The As vacancy in zincblende gallium arsenide (F-43m) (charge 0, spin 1/2, about Cs symmetry, nucleus: Ga with 4 As at 2.45 to 2.46 Å, 4.13 Å from the atom with the most spin) was studied in DD-PBE0 on HSE06 geometries (remark: this charge is never the stable one; the isotropic part lacks core polarization), where its isotropic ⁶⁹Ga hyperfine coupling a equals 119 MHz and its axial ⁶⁹Ga hyperfine coupling b (A∥ = a + 2b) equals 5.06 MHz.
Within ωB97M-V//ωB97X-D3(BJ), dissociative ionization of gaseous SbO2(OH) by electron impact to give SbO2 + OH⁺ + 2 e⁻ (remark: not checked against measurements) is found to have a thermochemical threshold energy at 0 K of 15.68 eV.
La2O3 (P-3m1) (A-type structure, in tension along [0001], other stresses relaxed) was studied in PBEsol, where its true tensile stress (at 1% tensile strain) equals 0.92 GPa, its true tensile stress (at 2.5% tensile strain) equals 2.32 GPa, its true tensile stress (at 5% tensile strain) equals 4.70 GPa, its true tensile stress (at 7.5% tensile strain) equals 7.03 GPa, its true tensile stress (at 10% tensile strain) equals 9.18 GPa and its true tensile stress (at 12.5% tensile strain) equals 10.9 GPa.
Within DLPNO-CCSD(T)/CBS//B3LYP-D4 plus ωB97M-V/SMD solvation, HF2⁻-mediated Si–O bond scission in the SiO2 model cluster Si(OH)3-OSiH3 in water (1 further explicit water, etchant at 1 mol/L, associative path) (remark: this method missed its lab check; with so few waters the separated reactants lie too high, so the etchant seems too reactive) is found to have a Gibbs energy of the reactant complex relative to the separated reactants (25 °C) of 8.6 kJ/mol, a Gibbs energy of the first transition state relative to the separated reactants (Si-F forms, 25 °C) of 37.3 kJ/mol, a Gibbs energy of the intermediate relative to the separated reactants (adduct, 25 °C) of 23.9 kJ/mol, a Gibbs energy of the second transition state relative to the separated reactants (Si-O breaks and H transfer, 25 °C) of 41.0 kJ/mol and a Gibbs energy of the product complex relative to the separated reactants (25 °C) of 9.2 kJ/mol.
the elementary step C2H2* → 2CH* on Ti5Si3(0001) (Si/Ti-terminated) was studied in optB88-vdW//rev-vdW-DF2 (remark: the same calculation in rev-vdW-DF2 missed its lab check; the saddle has no imaginary mode on a rigid slab; the program warned about an electronic state; the barrier may be too low, as DFT didn't follow the whole path), where its energy of the transition state relative to the gas-phase reactant equals -2.43 eV.
the reaction Hhfac* → hfac* + H* on Ir(111) (Hhfac: hexafluoroacetylacetone (enol), hfac: hexafluoroacetylacetonate) was studied in harmonic transition-state theory on rev-vdW-DF2 (remark: this method missed its lab check on barriers), where its log10 of the forward rate constant in s⁻¹ (200 °C) equals 7.6, its log10 of the forward rate constant in s⁻¹ (300 °C) equals 8.6, its log10 of the forward rate constant in s⁻¹ (400 °C) equals 9.4, its log10 of the backward rate constant in s⁻¹ (300 °C, per site at unit coverages) equals 7.5 and its log10 of the reaction probability per collision from the gas (300 °C) equals 0.0.
W migration by the vacancy mechanism in V2N (P-31m) (on V's site, paired with a vacancy of V) was studied in r2SCAN, where its Bader charge of W (in the lowest state) equals 0.45 e, its magnetic moment of W (in the lowest state) equals 0.0 μB, its relaxation volume (in the lowest state) equals 0.1 Å³ and its shortest W-N distance (in the lowest state) equals 2.02 Å.
cubic rocksalt (B1) GaN with 16.7% scandium substitution on the cation sublattice (zero stress, one Ga40Sc8N48 special quasirandom structure (SQS)) was studied in LDA, where its lattice constant a equals 4.231 Å.
Within RPBE//rev-vdW-DF2, the reaction Ni(CH2CHCH2)(Cp)* → Ni(Cp)* + CH2CHCH2* on Al/Ni-terminated NiAl(110) precovered with 12.8 Al per nm² (lateral cell area: 0.94 nm²) (remark: DFT didn't follow the whole path; it binds differently on the clean surface; the clean surface's value is doubtful) is found to have an energy of the transition state less that on the clean surface, both relative to the gas of -1.37 eV.
Within r²SCAN+rVV10//rev-vdW-DF2, the reaction Mo(PhMe)2(g) + 10 CH3OH(g) → Mo(s) + 10 CO(g) + 14 CH4(g) (remark: this method missed its lab check, putting depositions too far uphill) is found to have an electronic reaction energy of 0.83 eV, a reaction free energy with each gas at 1 bar (200 °C) of -9.33 eV, a reaction free energy with each gas at 1 bar (300 °C) of -11.14 eV and a reaction free energy with each gas at 1 bar (400 °C) of -12.94 eV.
Te at the O position in m-zirconia (on O bonded to 4 Zr at 2.21 Å on average, magnetization 0 μB per cell at charge +4 and 1 μB per cell at charge +3) was studied in HSE06 (remark: it has rearranged away from the named sites; one charge is never the lowest (negative U); an unsure charge correction; such values missed their lab check), where its relaxation energy (charge +4, from the geometry of charge +3) equals 1.53 eV, its Huang Rhys factor (charge +4, from the geometry of charge +3) equals 42, its effective phonon energy (charge +4, along the +4/+3 configuration coordinate) equals 32 meV, its relaxation energy (charge +3, from the geometry of charge +4) equals 1.31 eV, its Huang Rhys factor (charge +3, from the geometry of charge +4) equals 43 and its effective phonon energy (charge +3, along the +4/+3 configuration coordinate) equals 26 meV.
Interstitial Ti in diamond cubic Si (Fd-3m) (charge +1, spin 3/2, about Td symmetry, nucleus: Si with 4 Si at 2.36 Å, 6.1 Å from the atom with the most spin, mean of 24 alike) was studied in PBEsol on HSE06 geometries (remark: the isotropic part lacks core polarization), where its isotropic ²⁹Si hyperfine coupling a equals -1.84 MHz and its axial ²⁹Si hyperfine coupling b (A∥ = a + 2b) equals -0.27 MHz.
one Ti atom on free-standing pristine monolayer 1H-MoS2 was studied in RPBE on r²SCAN+rVV10 geometries (remark: the same calculation in r2SCAN+rVV10 missed its lab check; a lower state that displaces an atom of the sheet isn't counted), where its binding energy (at its deepest site, against the free atom, positive if bound) equals 2.08 eV.
Within PBEsol on rescaled r²SCAN geometries, a freestanding 0.23-nm-thick (110)-oriented thin film of tantalum (Ta) (Im-3m) (conduction along [1-1-1] at 300 K, thickness of 1 atomic plane) (remark: not checked against measurements) is found to have a ballistic conductance per width of 7.16 G₀/nm, a ballistic conductance per cross-sectional area of 2.39 ×10¹⁵ S/m², a ratio to the bulk's ballistic conductance per area of 1.33 and a ratio to the bulk's conductivity (at the same constant relaxation time) of 1.34.
Within scalar-relativistic r²SCAN, an isolated pair of neutral N and Pt atoms (lowest electronic state found, relative to the separate atoms) (remark: not checked against measurements) is found to have an interaction energy (0.2 Å apart) of 8554.2 eV, an interaction energy (0.25 Å apart) of 5271.3 eV, an interaction energy (0.3 Å apart) of 3434.1 eV, an interaction energy (0.35 Å apart) of 2302.2 eV, an interaction energy (0.4 Å apart) of 1594.5 eV and an interaction energy (0.45 Å apart) of 1138.6 eV.
Within r²SCAN+rVV10//rev-vdW-DF2, the reaction Ni(CH2CHCH2)2(g) + 2 SiH2I2(g) → NiSi2(s) + 3 C2H2(g) + 4 H2(g) + 2 I2(g), per Ni(CH2CHCH2)2 consumed (remark: this method missed its lab check, putting depositions too far uphill) is found to have an electronic reaction energy of 8.23 eV, a reaction free energy with each gas at 1 bar (200 °C) of 3.90 eV, a reaction free energy with each gas at 1 bar (300 °C) of 3.14 eV and a reaction free energy with each gas at 1 bar (400 °C) of 2.37 eV.
The O vacancy next to Al at the Si position in disilicon dinitride oxide (Si2N2O) (Cmc21) (charge state -1) was studied in r2SCAN (remark: such values missed their lab check; the frozen core may make Si's shifts 10 to 20% too large), where its initial-state Si 2p binding-energy shift from the perfect crystal (one atom 3.6 Å from the defect's centre) equals -0.80 eV.
Within r²SCAN-D4//ωB97X-D3(BJ), the gas-phase dissociative electron attachment e⁻ + GaHBr → GaBr⁻ + H (remark: not checked against measurements) is found to have a thermochemical threshold energy at 0 K of 0.71 eV.
Within PBEsol on r²SCAN+rVV10 geometries, Ca4Ti3O10 (Ruddlesden-Popper) (SG P21/c, stress = 0, ideal RP axes a ≤ b) (remark: not checked against measurements; the Ruddlesden-Popper cell can't hold tilts that may lower it) is found to have a mean Born effective charge of O along a of -3.00 e, a mean Born effective charge of O along b of -3.00 e and a mean Born effective charge of O along c of -2.86 e.
Co(C2H4)Cl on Co(0001) was studied in rev-vdW-DF2, where its net Bader charge on the adsorbate equals -0.64 e, its work function change on adsorption (one adsorbate per 0.85 nm²) equals -0.58 eV and its highest harmonic wavenumber of the adsorbate equals 2945 cm-1.
the aqueous conversion of [TeF(OH)3(H2O)] (distorted square pyramidal, singlet) to [TeF(OH)3(H2O)2] (octahedral, singlet) (H₂O(l) used to balance the equation) was studied in PBE0-D3(BJ)/SMD//B3LYP-D4 with no outer waters (remark: not checked against measurements), where its standard Gibbs energy change at 25 °C equals 15.3 kJ/mol.
an isolated pair of neutral Te and W atoms (lowest electronic state found, relative to the separate atoms) was studied in scalar-relativistic PBE0 (remark: not checked against measurements; lacks spin-orbit coupling, which matters here), where its interaction energy (1.8 Å apart) equals 7.491 eV, its interaction energy (2 Å apart) equals 0.635 eV, its interaction energy (2.2 Å apart) equals -2.142 eV and its interaction energy (2.4 Å apart) equals -3.033 eV.
Within PBE0-D3(BJ) on r²SCAN+rVV10 geometries, the reaction Si-O + NH3 → Si-NH2 + H-O of one molecule with one Si-O bond in OSG (SiCOH) with two methyl groups per three Si atoms (modeled as Si27C18O45H54) (attack at the Si of one SiO4 unit, 1.61 Å bond taken as typical, leaving O shared by 2 Si with a bridging angle of 145°) (remark: the glass is a bond-switching model) is found to have a computed gap of the cell at Γ (before the molecule comes) of 7.88 eV, a computed gap of the cell at Γ (with the molecule beside it, before it reacts) of 6.87 eV, a computed gap of the cell at Γ (at the transition state) of 7.33 eV and a computed gap of the cell at Γ (in the product) of 7.54 eV.
Within one-shot HSE06 on r²SCAN+rVV10 orbitals and geometries, a free-standing (10-10) film of 4 cation layers cut from wurtzite (P63mc) GaN (bare) (remark: not checked against measurements; the k-mesh can miss a band edge) is found to have an electron affinity (from the bulk band edge, mean of both faces) of 3.48 eV.
Within r2SCAN, an O atom (neighbours Ga at 1.88 Å (which has 3 O), Ga at 1.91 Å (4 O), Zn at 2.11 Å (4 O); 2.83 Å from the defect) at an O vacancy holding one H (charge 0; as H on metal; the missing O was bonded to 1 Ga and 3 Zn; nearest metals Zn at 2.0 Å, Zn at 2.0 Å, Ga at 2.0 Å, Zn at 2.1 Å and Zn at 3.6 Å) in amorphous Ga-Zn-O with Ga:Zn = 1:1 (remark: not checked against measurements; a learned potential made the glass; this form is never the stable one in HSE06) is found to have an isotropic ¹⁷O hyperfine coupling of -99.0 MHz, a principal ¹⁷O hyperfine value (smallest in size) of -81.0 MHz, a principal ¹⁷O hyperfine value (middle in size) of -82.0 MHz and a principal ¹⁷O hyperfine value (largest in size) of -134 MHz.
Within r²SCAN+rVV10, the band of the O-H stretch of OH bonded to Si (the higher in wavenumber of 2 such; 2 modes per cell) at the reacting site after the step Hf-O-H* + HfCl4 → Hf-O-HfCl3* + HCl (earlier: HfCl4 binds at O-H and loses Cl as HCl, then H2O replaces the grafted group's Cl with OH, releasing HCl (three times)) on α-cristobalite SiO2(101) surface with 4.9 single silanol groups per nm² (A_cell = 1.6 nm²) (remark: such values missed their lab check in r2SCAN+rVV10; the product may have lower forms) is found to have a harmonic wavenumber (intensity-weighted mean) of 3795 cm-1, an anharmonic wavenumber (Morse estimate) of 3606 cm-1 and a harmonic wavenumber with D in place of H of 2764 cm-1.
Within PBE0-D3(BJ)//ωB97X-D3(BJ), F⁺ fragment ion production via e⁻ + PF4 → PF3 + F⁺ + 2e⁻ in the gas phase (remark: not checked against measurements) is found to have a thermochemical threshold energy at 0 K of 19.90 eV.
Within PBEsol, the Al vacancy on Al-terminated D022 Al3Nb(001) (ideal cut, lowest-energy termination) (remark: the same calculation in r2SCAN missed its lab check on pure metals' adatoms; this ideal face wouldn't be stable in equilibrium) is found to have a migration barrier of 0.39 eV.
the aqueous conversion of [Co(C4H3O6)(H2O)3]⁻ (octahedral, quartet, ligand bound by 1 alcohol O, 1 alcohol OH and 1 carboxyl O, protonated at coordinated alcohol O) to [Co(C4H3O6)(H2O)4]⁻ (octahedral, quartet, ligand bound by 1 alcohol O and 1 alcohol OH, protonated at coordinated alcohol O) (balanced by liquid water; ligand, in any protonation state: L-tartrate) was studied in ωB97M-V/SMD//B3LYP-D4 with no outer waters (remark: not checked against measurements), where its standard Gibbs energy change at 25 °C equals 17.7 kJ/mol.
Within ωB97M-V//ωB97X-D3(BJ), gaseous Si(OMe)3(O2CH) (name: (formato)trimethoxysilane) (remark: the ion is at best metastable) is found to have a C 2p share of the extra electron's orbital in the relaxed anion of 52 %, a O 2p share of the extra electron's orbital in the relaxed anion of 31 %, a C 2s share of the extra electron's orbital in the relaxed anion of 6 % and a root-mean-square radius of the extra electron's orbital in the relaxed anion of 1.5 Å.
the Ir(CH2CHCH2)2(CH2CCH2)* → Ir(CH2CHCH2)2* + CH2CCH2* reaction on silicon-terminated IrSi(011) (axes b < a < c) was studied in rev-vdW-DF2 (remark: this method missed its lab check; the barrier may be far too high, as the path may not begin at the reactant's lowest pose; no saddle was found on the path), where its energy of the proposed path's top above the adsorbed reactant equals 0.86 eV.
Within transition-state theory on r²SCAN+rVV10, the reaction Si-O + HCl → Si-Cl + H-O of one molecule with one Si-O bond in Si22C22O33H66 model of organosilicate glass (SiCOH) with a methyl-to-silicon ratio of 1 (attack at the Si of one SiO3C1 unit, 1.63 Å bond taken as typical, leaving O shared by 2 Si with a bridging angle of 145°) (remark: not checked against measurements; the glass is a bond-switching model; may be several orders of magnitude too high; rough, as the saddle's unstable mode wasn't resolved; no tunnelling or back reaction) is found to have a log10 of the rate constant in s⁻¹ (once the molecule is beside the bond, 25 °C) of -19.0 and a log10 of the rate per bond in s⁻¹ (in equilibrium with the gas at 1 bar, 25 °C) of -19.0.